First-principles data

* Mn₂FeMoO₆ (R3, no. 146), point defect P_O (site 1 of 2), 1 in every 24 substituted: DFT-r2SCAN (remark: doubtful: the cell isn't fully relaxed) substitution energy 4.7 eV
* Ni3AgCu2Sn2 (P-4m2), Au substituting for Ag, 1 in 4: r2SCAN+SOC substitution energy -0.4 eV
* LaRhNiAl₂ (Cmme, no. 67), point defect Cu_Rh, 1 in every 6 substituted: BLYP (remark: doubtful: it includes the strain energy of another functional's geometry) substitution energy 1.5 eV
* Pt₂AgSe₄ (P2/m, no. 10), point defect Cl_Se (next to 1 Ag and 3 Pt), 1 in every 16 substituted: DFT-HSE06 (remark: doubtful: it includes the strain energy of another functional's geometry) substitution energy 0.9 eV
* Zr7C2N5 (P-1), P substituting for N (site 1 of 3), 1 in 10: DFT-r2SCAN substitution energy 2.8 eV
* Ba₂Ag₂Se₃ (P1̄, no. 2), point defect Pb_Ag (site 2 of 2), 1 in every 8 substituted: r2SCAN+rVV10 (remark: doubtful: it includes the strain energy of another functional's geometry) substitution energy 1.1 eV
* SnGe₉ (I4̄m2, no. 119), point defect Si_Sn, 1 in every 5 substituted: DFT-PBEsol substitution energy -0.2 eV
* Hf₂SnS₄Se₂ (P3m1, no. 156), point defect As_S (site 4 of 4), 1 in every 16 substituted: DFT (LDA) (remark: doubtful: it includes the strain energy of another functional's geometry) substitution energy 2.7 eV